Formula & Symmetry & System & Method & Remark & Result \\
\hline
calcium silver tin sulfide (CaAg2SnS4) & I-42m & (100)-oriented surface, 9.2 Å film & r²SCAN+D3(BJ)-ATM & - & computed minimum vertical band gap 1.986 eV \\
Ag5SnP2Se8 & P1 & far pair & HSE & doubtful: it includes the strain energy of another functional's geometry & pair association energy (negative favors association) -0.341 eV \\
LaYAl2 & P4/mmm & - & r²SCAN & - & enthalpy of formation -0.4 eV per atom \\
Ba4BO7 & P1 & far pair & GGA-PBEsol & - & total spin magnetic moment of the cell 1.926 μ_B; maximum local spin moment 0.073 μ_B \\
intermetallic CaZn11 & I4_1/amd & neutral missing Zn atom (site 1 of 3), 24-atom cell, Ca-rich & PET-MAD-S 1.6 (machine-learned potential) & - & formation energy 0.5 eV \\
intermetallic MnCo4In & F-43m & neutral Co-on-Mn antisite defect, 24-atom cell & r²SCAN+rVV10 & - & D(E) averaged from about 0.4 eV below to about 0.4 eV above E_F 0.880 states/eV per atom; spin polarization P close to the Fermi level -62.26 %; total spin magnetic moment of the cell 41.52 μ_B; maximum local spin moment 3.823 μ_B \\
intermetallic Y2CuAl3 (10-10) & P6_3/mmc & 4.8 Å film & r²SCAN & - & surface energy per unit area 1.3 J m⁻² \\
hafnium vanadium carbide (HfV3C4) & R-3m & (11-20)-oriented surface, 4.5 Å film & r²SCAN+SOC & - & computed E_gap 0.0 eV \\
Hf5Nb3CN7 & Pm & neutral C interstitial, 32-atom cell & mTASK & - & D(E) averaged from about 0.4 eV below to about 0.4 eV above E_F 0.288 states/eV per atom \\
HfCoGe2 & P4/nmm & - & HSE & - & computed E_gap 0.0 eV \\
intermetallic Fe3Ir8 (100) & C2/m & 8.1 Å film & GGA-PBEsol & - & ⟨d_NN⟩ 2.558 Å; z_max − z_min of the slab's atomic positions 7.405 Å; minimum nearest-neighbour distance 2.525 Å \\
intermetallic RuCoAl2 & Pmm2 & - & r²SCAN & - & D(E) averaged from about 0.4 eV below to about 0.4 eV above E_F 0.538 states/eV per atom \\
ordered GaSe0.75S0.25 & C2/m & neutral missing Se atom (site 2 of 3), 32-atom cell, from the pure elements & HSE06+D3(BJ) & doubtful: it includes the strain energy of another functional's geometry & formation energy 3.5 eV \\
Bi3SbS2Se4 & Pm & - & HSE06+D3(BJ) & - & harmonic mean of the directional hole effective masses 0.142 m_e; mixing enthalpy with respect to R-3m Bi2SSe2 and R-3m Sb2SSe2 0.592 meV atom⁻¹ \\
silver gallium sulfide (AgGaS2) & Pmn2_1 & (010)-oriented surface, 15.8 Å film & v2-sregTM & - & EA 4.9 eV \\
potassium lead phosphide (KPbP) & P6_3mc & - & SevenNet-0 (machine-learned potential) & - & shear modulus (VRH average) 9.46 GPa; Young's modulus E in the Hill approximation 23.98 GPa; elastic tensor component C11 33.39 GPa; elastic tensor component C12 11.11 GPa; elastic tensor component C13 11.17 GPa; elastic tensor component C33 23.27 GPa \\
CrB-type WB & - & C incorporated on the B sublattice, 1 in 14 & HSE & - & D(E) averaged from about 0.4 eV below to about 0.4 eV above E_F 0.311 states/eV per atom \\
palladium platinum selenide (PdPt3Se8) & R-3 & - & GGA-PBEsol & - & density ρ 9.519 g/cm3; ⟨d_NN⟩ 2.530 Å; unit cell dimension a 8.704 Å; c-axis length 10.55 Å; mean nearest-neighbour (NN) distance of palladium for a coordination number of 6 2.550 Å; mean nearest-neighbour (NN) distance of platinum for a coordination number of 6 2.530 Å \\
SnSTe (110) & Imma & 11.1 Å film & SCAN+rVV10 & doubtful: it includes the strain energy of another functional's geometry & surface energy per unit area 0.3 J m⁻² \\
radium strontium sulfide (RaSr2S3) & P-3m1 & - & GGA-PBEsol & - & incompressibility 49 GPa \\
B5As3Sb2 (100) & C2 & 7.8 Å film & PET-MAD-S 1.6 (machine-learned potential) & - & surface energy per unit area 1.7 J m⁻² \\
Cd5ZnS6 & Pm & neutral S vacancy (site 4 of 6), 24-atom cell & HSE & - & computed largest gap near E_F 1.919 eV; computed highest occupied to lowest unoccupied eigenvalue gap 1.919 eV \\
CdGeO3 (001) & C2/c & 5.3 Å film & r²SCAN & - & ⟨d_NN⟩ 1.824 Å; z_max − z_min of the slab's atomic positions 4.336 Å; minimum nearest-neighbour distance 1.707 Å \\
La6As2P3Se & P-1 & neutral H interstitial defect, 36-atom cell & HSE & - & D(E) averaged from about 0.4 eV below to about 0.4 eV above E_F 0.154 states/eV per atom \\